Computed values

compound, space group, system, method, remark, result
C3CoN3Sr3, #176, -, HSE06 hybrid DFT, -, unit-cell parameter a 8.661 Å; c-axis length 5.401 Å; mass density 3.784 g/cm^3; ⟨dNN⟩ 1.676 Å; shortest interatomic distance d_min 1.228 Å
intermetallic Ag5Cu3, #107, "(100) surface, film 5.9 angstroms in thickness", DFT (PBEsol), -, vacuum work function 4.51 eV
ThSi2-type yttrium disilicide, -, -, r2SCAN-L, -, "near-Fermi-level density of states (DOS, window half-width ≈ 0.4 eV) 0.434 states/eV per atom"
NbS8Se2Sn4, #164, "Br-on-Se substitution (BrSe), 1 in every 6 substituted", vdW-DF2, doubtful: it includes the strain energy of another functional's geometry, substitution energy -0.83 eV